the gas-phase silylation ScCl3 + SiH4 → Sc(SiH3)Cl2 + HCl was studied in CCSD(T)//ωB97X-D3(BJ) (remark: not checked against measurements), where its reaction enthalpy at 298 K equals 222.5 kJ/mol. Within PW6B95-D3(BJ)//ωB97X-D3(BJ), the gas-phase silylation Zn(C2H5)2 + SiH4 → Zn(C2H5)(SiH3) + C2H6 (remark: not checked against measurements) is found to have a reaction enthalpy at 298 K of -53.8 kJ/mol. the gas-phase reaction Hf(iPr)Cl3 → HfHCl3 + propene was studied in ωB97M-V//PBE0-D3(BJ) (remark: not checked against measurements), where its reaction enthalpy at 298 K equals 119.8 kJ/mol, its Gibbs energy of reaction at 298 K and 1 bar equals 73 kJ/mol, its Gibbs energy of reaction at 500 K and 1 bar equals 38 kJ/mol and its Gibbs energy of reaction at 700 K and 1 bar equals 4 kJ/mol. Within ωB97M-V//PBE0-D3(BJ), the gas-phase reaction BH2OH → BHOH + H (remark: not checked against measurements) is found to have a reaction enthalpy at 298 K of 438.4 kJ/mol. the metathesis reaction WF$_6$(g) + SiH$_3$N(CH$_3$)$_2$(g) → W(N(CH$_3$)$_2$)F$_5$(g) + SiH$_3$F(g) was studied in r2SCAN-D4//ωB97X-D3(BJ) (remark: not checked against measurements), where its reaction enthalpy at 298 K equals -58.9 kJ/mol. Within r2SCAN-D4//PBE0-D3(BJ), the gas-phase reaction VCp2 + H2O → VCp(OH) + CpH (remark: not checked against measurements) is found to have a reaction enthalpy at 298 K of 114.0 kJ/mol. Within r2SCAN-D4//ωB97X-D3(BJ), the gas-phase ligand-exchange reaction MoCl$_5$ + AlH$_3$ → MoHCl$_4$ + AlH$_2$Cl (remark: not checked against measurements) is found to have a reaction enthalpy at 298 K of -96.8 kJ/mol. Within ωB97M(2)//PBE0-D3(BJ), the gas-phase reaction GaH2(OEt) → GaH + EtOH (remark: not checked against measurements) is found to have a reaction enthalpy at 298 K of 132.9 kJ/mol. the gas-phase protolysis Ir(MeCp)(cod) + HI → Ir(cod)I + MeCpH (MeCpH: 1-methylcyclopentadiene, cod: 1,5-cyclooctadiene) was studied in ωB97M-V//ωB97X-D3(BJ) (remark: this method missed its lab check on transition metals' reaction enthalpies), where its reaction enthalpy at 298 K equals 89.7 kJ/mol, its Gibbs energy of reaction at 100 °C and 1 bar equals 69.7 kJ/mol, its Gibbs energy of reaction at 200 °C and 1 bar equals 64.7 kJ/mol, its Gibbs energy of reaction at 300 °C and 1 bar equals 59.9 kJ/mol and its Gibbs energy of reaction at 400 °C and 1 bar equals 55.2 kJ/mol. the gas-phase reaction Se(SiMe3)2 + H2O → Se(SiMe3)(OH) + SiHMe3 was studied in CCSD(T)//PBE0-D3(BJ) (remark: not checked against measurements), where its reaction enthalpy at 298 K equals 199.3 kJ/mol. Within PBE0-D3(BJ)//ωB97X-D3(BJ), the gas-phase protolysis MoO2Cl2 + (CH3)2NNH2 → MoO2(CH3N(CH3)NH)Cl + HCl (remark: the same calculation in ωB97M-V missed its lab check on transition metals' reaction enthalpies) is found to have a reaction enthalpy at 298 K of -1.9 kJ/mol. Within ωB97M-V//ωB97X-D3(BJ) (ωB97X-V for some structures), the gas-phase oxidative addition Ru(PhEt) + HCl → RuH(PhEt)Cl (PhEt: ethylbenzene) (remark: this method missed its lab check on transition metals' reaction enthalpies) is found to have a reaction enthalpy at 298 K of -230.0 kJ/mol, a Gibbs energy of reaction at 100 °C and 1 bar of -171.1 kJ/mol, a Gibbs energy of reaction at 200 °C and 1 bar of -154.8 kJ/mol, a Gibbs energy of reaction at 300 °C and 1 bar of -138.3 kJ/mol and a Gibbs energy of reaction at 400 °C and 1 bar of -121.9 kJ/mol.